Simulation summary

| crystal | symmetry | case | theory | remark | result |
|---|---|---|---|---|---|
| gas-phase ion-pair formation e⁻ + InMe2(OAc) → InMe(OAc)⁺ + CH3⁻ + e⁻ | - | - | CCSD(T)//ωB97X-D3(BJ) | not checked against measurements | reaction threshold energy from thermochemistry at 0 K 9.25 eV |
| surface reaction Rh(acac)(CO)2* → Rh(CH3C(O)CHC(CH2)O)(CO)2* + H* on the Rh(111) surface carrying 15.9 preadsorbed Zn per square nanometre | - | 1.57 nm² cell, acac: acetylacetonate | RPBE//rev-vdW-DF2 | it binds differently on the clean surface | transition-state destabilization relative to the clean surface, both energies referenced to the gas (positive = less stable) 2.75 eV |
| first transition state in the aqueous cleavage of the W-N bond of WO2(OH)-NHWO2OH (a cluster model of the oxidised surface of a nitride of W) by HF2⁻ | - | 3 further explicit waters, etchant at 1 mol/L, a path on which the metal first binds the new group; at this point: W-F forms and H transfer | B3LYP-D4/C-PCM | - | W-N bond distance (bond to the leaving group) 2.224 Å; imaginary frequency magnitude 75 cm^-1; length of the forming W–F bond 2.973 Å; entering group–reaction centre–leaving group angle 73 degrees |
| Ta2N | P-3m1 | free-standing 0.79 nm diameter [0001] nanowire, 18 atoms per repeat, as Ta12N6 | r2SCAN | not checked against measurements; magnetic here, unlike the bulk, perhaps spuriously | formation energy per atom relative to the parent bulk crystal at 0 K 1.301 eV per atom; excess energy per unit nominal surface area at 0 K 3.08 J/m² |
| hafnium metal | P63/mmc, hexagonal | substitutional Sb atom (Sb_Hf) | RPBE on r²SCAN geometries | not checked against measurements | Sb defect formation energy (reference: elemental bulk Sb) -0.74 eV |
| amorphous Ga2O3 | - | O atom (bonded to 3 Ga; 2.60 Å from the defect) at an O vacancy holding two H (charge 0; as two H on metals; the missing O was bonded to 3 Ga; nearest metals Ga at 1.9 Å, Ga at 2.2 Å, Ga at 2.6 Å, Ga at 2.7 Å and Ga at 2.9 Å) | LAK on r²SCAN geometries | such values missed their lab check; a learned potential made the glass | electric quadrupole coupling constant C_Q of the O-17 nucleus 5.65 MHz |
| hydroxylated α-quartz SiO2(0001) (9.7 geminal silanols/nm²) | - | etch step (*O)2SiCl2 + HCl(g) + H2O(g) → (*O)SiCl3 + *OH + H2O(g) (HCl breaking the Si-O back bond, with H2O as the proton's relay), 1.44 nm² cell | r²SCAN+rVV10 | - | dipole moment change Δμz per cell (z pointing out of the surface, after minus before the step, any volatile product removed) 0.16 e Å |
| pristine Mo(110) | - | band of the C-H stretch of CH3 bonded to C (the higher in wavenumber of 2 such; one mode per cell) at the reacting site before the step Et* + H* → C2H6 (earlier: C2H6 dissociates at a bond to H), 1.1 nm² cell | PBEsol | not checked against measurements | per-cell infrared absorption intensity for light polarized normal to the surface 4.4 km/mol |
| platinum dialuminide | Fm-3m, cubic | Mn diffusion via vacancies, on Al's site, paired with a vacancy of Al, rich limits set by the pure elements or spontaneous vacancies, ignoring other compounds | optB86b-vdW on r²SCAN geometries | the same calculation in r2SCAN missed its lab check; diffusion in real samples may be far faster | activation energy for diffusion including vacancy formation in the platinum-rich limit 1.91 eV; activation energy for diffusion including vacancy formation in the aluminum-rich limit 3.23 eV |
| Si–O bond cleavage in the low-k organosilicate cluster model Si(CH3)(OH)2–OSi(OH)3 by HF2⁻ with NH4⁺ in aqueous solution | - | 3 further explicit waters, etchant at 1 mol/L, its parts already together, associative path | ωB97M-V/C-PCM//B3LYP-D4 | this method missed its lab check | free energy of adduct intermediate IM3 with respect to the isolated reactants at 25 °C 48.3 kJ mol⁻¹; ΔG of the product complex vs. separated reactants (25 °C) 10.1 kJ mol⁻¹ |
| the aqueous oxidation of the Si-Si bond of Si(SiH3)(OH)2-SiH3 (a cluster model of silicon) by HO2⁻ | - | no further explicit waters, etchant at 1 mol/L, multistep oxidation | ωB97M-V/C-PCM//B3LYP-D4 | this method missed its lab check; with so few waters the separated reactants lie too high, so the etchant seems too reactive | Gibbs free energy of the reactant complex relative to the separated reactants at 25 °C -49.7 kJ mol⁻¹; G(TS1) − G(separated reactants) for Si–O bond formation with H transfer at 25 °C -26.1 kJ mol⁻¹; ΔG of the adduct intermediate with respect to the separate reactants at 25 °C -58.9 kJ mol⁻¹; relative free energy ΔG of transition state 2 (Si–O formation with rupture of Si–Si and O–O) at 25 °C with the separated reactants taken as zero -46.7 kJ mol⁻¹; ΔG of the product complex vs. separated reactants (25 °C) -598.1 kJ mol⁻¹ |
| titanium disilicide | Cmcm, orthorhombic | V_Si–Br complex, the lowest of the inequivalent Si sites, Br next to 4 Ti and 8 Si | r2SCAN | - | q_Bader(Br) -0.69 e; Bader atomic volume of bromine 18.7 Å³ |
| amorphous InGaZnO4 with 6.9 OH per nm² | - | N atom (in C6H17HfN2O; bonded to 2 C and Hf, and to Ga of the surface) of the adsorbed product of the step O-Hf(NEtMe)3* + H2O → O-Hf(NEtMe)2(OH)* + HNEtMe (earlier: Hf(NEtMe)4 binds at O-H and loses NEtMe as HNEtMe), coverage 0.86 per nm² | HSE06 ΔSCF on r²SCAN+rVV10 geometries | not checked against measurements; one small patch, and a learned potential made the glass; the surface is metastable, as it has a lower form; the product may have lower forms | N 1s binding energy shift vs. N bound to 2 C and Hf in gaseous TEMAH 0.18 eV |
| Al3Ni2 | P-3m1, trigonal | substrate-free layer, 0.8 nm thick, parallel to the (11-20) plane, 4 atomic layers | PBEsol on rescaled r²SCAN geometries | this method missed its lab check on elements' work functions | electron work function 4.73 eV |
| protonolysis reaction TiI4(g) + PH3(g) → Ti(PH2)I3(g) + HI(g) | - | - | ωB97X-D3(BJ) | - | ΔrS(298 K, 1 bar) 25.7 J/(mol K); zero-point energy difference (products minus reactants) -7.2 kJ mol⁻¹ |
| α-aluminium oxide | - | Y–Ga complex (Y_Al–Ga_Al), charge -1, spin 1/2, about C1 symmetry, nucleus: O with 3 Al at 1.83 to 1.97 Å and 1 Ga at 1.88 Å, 1.88 Å from the atom with the most spin | r²SCAN on HSE06 geometries | this charge is never the stable one; in a test radical the isotropic part was over 25% off the all-electron value | isotropic hyperfine parameter a for ¹⁷O -59.8 MHz; anisotropic ¹⁷O hyperfine coupling constant b (A∥ = a + 2b) -5.70 MHz |